compound & symmetry & system & method & remark & zirconium-91 principal hyperfine coupling (smallest in magnitude) [MHz] & A(⁹¹Zr) principal value (middle in magnitude) [MHz] & ⁹¹Zr hyperfine interaction tensor eigenvalue of greatest magnitude [MHz] \\
\hline
sapphire (Al$_2$O$_3$) & - & Y replacing Al neighboring Zr replacing Al (Y$_\text{Al}$–Zr$_\text{Al}$), charge -1, spin 1, about C1 symmetry, nucleus: Zr with 6 O at 2.09 to 2.22 Å, part of the defect and with the most spin & HSE & hardly checked against measurements for such a metal; much of the isotropic part may be the PAW potential's error; the isotropic part is numerically unsure by about 3 MHz; the orbital term is left out, and may be large; the isotropic part lacks core polarization & 40.2 & 73.3 & 76.6 \\
monoclinic HfO$_2$ & - & In replacing Hf neighboring Zr replacing Hf (In$_\text{Hf}$–Zr$_\text{Hf}$), charge 0, spin 1/2, about C1 symmetry, nucleus: Zr with 7 O at 2.02 to 2.27 Å, part of the defect, 3.87 Å from the atom with the most spin & HSE & the isotropic part is numerically unsure by about 3 MHz; the isotropic part lacks core polarization & 0.23 & 0.44 & 0.50 \\
alpha-quartz SiO$_2$ & P3$_2$21 & S replacing O neighboring Zr replacing Si (S$_\text{O}$–Zr$_\text{Si}$), charge -1, spin 1/2, about C1 symmetry, nucleus: Zr with 3 O at 1.97 to 2.00 Å and 1 S at 2.47 Å, part of the defect and with the most spin & HSE & hardly checked against measurements for such a metal; much of the isotropic part may be the PAW potential's error; the isotropic part is numerically unsure by about 3 MHz; the orbital term is left out, and may be large; the isotropic part lacks core polarization & -164 & -184 & -209 \\
cubic Y$_2$O$_3$ & Ia-3 & Zr replacing Y neighboring an O interstitial (Zr$_\text{Y}$–O$_\text{i}$), charge 0, spin 1/2, on the Y site with 6 O at a mean 2.28 Å, about C1 symmetry, nucleus: Zr with 7 O at 2.12 to 2.25 Å, part of the defect, 2.12 Å from the atom with the most spin & HSE & this charge is never the stable one; the isotropic part is numerically unsure by about 3 MHz; the isotropic part lacks core polarization & 13.9 & 14.8 & 16.4 \\